Calculated properties

GeO (space group Pca21), interstitial H by r2SCAN+rVV10 with HSE06 band edges (remark: further charges may be stable) → transition level above valence band (+1/-1) 1.16 eV, transition level below conduction band (+1/-1) 1.55 eV
ZrP2O7 (space group No. 58), O-site F, site 8h at 0.2 0.93 0.27 by DD-RSH-CAM (remark: The perfect crystal gains by a distortion that a defect or a carrier set off in another calculation, so it is probably unstable at 0 K, and these numbers are for the undistorted form) → transition level above valence band (+1/-1) 6.23 eV, transition level below conduction band (+1/-1) 2.79 eV
ZnMg2N2 (space group No. 139), Zn-site Gd by HSE (remark: 4f levels left out) → transition level above valence band (+1/0) 1.29 eV, transition level below conduction band (+1/0) 0.04 eV
(100)-oriented Mo5W2V surface (space group No. 139), outermost layer half a layer of Mo, subsurface VW2Mo by r²SCAN → outer atoms move out from slab middle (Mo) -0.27 Å
GaZn2PN4 (space group No. 82), antisite Zn on the Ga sublattice, in equilibrium with the phases into which the crystal would decompose by r2SCAN with HSE06 band edges (remark: further charges may be stable) → formation energy with Fermi level in mid gap 0.92 eV
(010)-oriented SnS surface (space group No. 36), outermost layer Sn, subsurface S by r2SCAN+rVV10 → cleavage energy 32.2 meV/Å², tensile surface stress averaged over directions 0.0 N/m
(1-10)-oriented AlGaMn4 surface (space group No. 2), outermost layer GaAl, subsurface 2 Mn by r²SCAN → work function 4.37 eV
AlScO3 perovskite, Al vacancy, in the growth that favours it most by r2SCAN with HSE06 band edges → formation energy with Fermi level at valence band top (charge +3) 4.51 eV, formation energy with Fermi level at valence band top (charge +1) 5.18 eV, formation energy with Fermi level at valence band top (charge -1) 7.95 eV, formation energy with Fermi level at valence band top (charge -2) 8.67 eV, formation energy with Fermi level at valence band top (charge -3) 10.29 eV
(10-11)-oriented TaGa5La3O14 surface (space group No. 150), outermost layer 2 O, subsurface La by r²SCAN → work function 2.95 eV
Ga2CuAsSe2 (space group No. 119), Cu-site Mg, in the growth that favours it most by r2SCAN with HSE06 band edges → formation energy with Fermi level at valence band top (charge +1) -0.16 eV, formation energy with Fermi level at valence band top (charge 0) 0.71 eV
scheelite-type TcKO4, O-site Cl by r2SCAN with HSE06 band edges → unpaired electrons (charge +1) 0.00, unpaired electrons (charge 0) 1, unpaired electrons (charge -1) 0.00
In2AsP (space group No. 115), As-site O by HSE → transition level above valence band (+1/0) 0.88 eV, transition level below conduction band (+1/0) 0.00 eV
Ca2Pd3Ge (space group R-3m), (01-12) surface, ending in Ca over 2 Pd by r²SCAN → work function 2.73 eV
MoAlO3 (space group No. 11), neutral Mo vacancy, Mo-rich by r2SCAN+U → defect formation energy 2.78 eV
TbSF (space group No. 129), Tb self-interstitial by r2SCAN with HSE06 band edges (remark: further charges may be stable; 4f levels left out) → transition level above valence band (+3/+2) 1.96 eV, transition level below conduction band (+3/+2) 0.21 eV, transition level above valence band (+2/+1) 2.08 eV, transition level below conduction band (+2/+1) 0.09 eV, transition level above valence band (+1/0) 2.15 eV, transition level below conduction band (+1/0) 0.02 eV
Cu2CdGeSe4 (space group Pmn21), Li on Cd's site by r2SCAN with HSE06 band edges → transition level above valence band (0/-1) 0.05 eV, transition level below conduction band (0/-1) 0.89 eV
SiS2 (space group No. 14), S-site O, site 4e at 0.25 0.14 0.49, in the growth that favours it most by r2SCAN+rVV10 with HSE06 band edges → formation energy with Fermi level in mid gap 0.47 eV
Mg2SeS (space group No. 156), S-site F by r2SCAN with HSE06 band edges → unpaired electrons (charge +1) 0.00, unpaired electrons (charge 0) 1, unpaired electrons (charge -1) 0.00
sulvanite VCu3S4 (space group No. 215), neutral S vacancy, S-rich by r²SCAN → defect formation energy 3.63 eV
CuLiCO3 (space group No. 14), Li vacancy, in the growth that favours it most by r2SCAN with HSE06 band edges (remark: further charges may be stable) → formation energy with Fermi level at valence band top (charge 0) 0.20 eV, formation energy with Fermi level at valence band top (charge -1) 1.01 eV
tilasite (CaMgAsO4F), (11-1) surface, outermost layer Ca, subsurface O, from the bulk band edges by HSE → electron affinity 0.96 eV
alphaII-VO5P, O vacancy, site 2c at 0.25 0.25 0.75 by DD-RSH-CAM (remark: further charges may be stable) → transition level above valence band (+2/+1) 0.66 eV, transition level below conduction band (+2/+1) 4.09 eV, transition level above valence band (+1/0) 3.71 eV, transition level below conduction band (+1/0) 1.04 eV
TaSrF7 (space group No. 11), Sr-site Li by r2SCAN with HSE06 band edges (remark: further charges may be stable) → transition level above valence band (0/-1) 2.69 eV, transition level below conduction band (0/-1) 5.16 eV
Al2Sr2O5 (space group No. 46), O-site Cl, site 8c at 0.14 0.05 0.49, in the growth that favours it most by r2SCAN with HSE06 band edges → formation energy with Fermi level in mid gap 1.95 eV
(010)-oriented PdCs2Sb2 surface (space group No. 63), outermost layer Cs, subsurface CsSb2 by r2SCAN+rVV10 → calculated gap at face 0.94 eV
V4Bi6CaO20 (space group No. 2), vanadium vacancy, site 2i at 0.06 0.27 0.76, in the growth that favours it most by r2SCAN with HSE06 band edges → formation energy with Fermi level at valence band top (charge -5) 13.42 eV
BaSb2O6 (space group No. 162), O-site F, in the growth that favours it most by r2SCAN with HSE06 band edges → formation energy with Fermi level in mid gap 0.01 eV
ThCuTlSe3 (space group No. 63), H interstitial by r2SCAN+rVV10 with HSE06 band edges → transition level above valence band (+1/0) 0.87 eV, transition level below conduction band (+1/0) 1.38 eV, transition level above valence band (0/-1) 0.94 eV, transition level below conduction band (0/-1) 1.31 eV
baddeleyite-type HfO2, O-site F complexed with Hf-site Zr by HSE → binding energy (positive if they attract) (F_O(+1) + Zr_Hf(0) → F_O–Zr_Hf(+1)) 0.02 eV, binding energy (positive if they attract) (F_O(0) + Zr_Hf(0) → F_O–Zr_Hf(0)) 0.35 eV, binding energy (positive if they attract) (F_O(0) + Zr_Hf(-1) → F_O–Zr_Hf(-1)) 0.32 eV
ZnSe, La migration by the interstitial mechanism, zinc-blende, charge +3 by RPA+ on r2SCAN's orbitals (remark: this method missed its lab check) → migration barrier (in all three dimensions) 0.59 eV
(0001)-oriented GaPtTi surface (space group No. 194), outermost layer Ti, subsurface PtGa by r²SCAN → work function 3.18 eV
BaTi5O11 (space group P21/c), interstitial O by DD-RSH-CAM (remark: further charges may be stable) → transition level above valence band (0/-2) 3.39 eV, transition level below conduction band (0/-2) 2.14 eV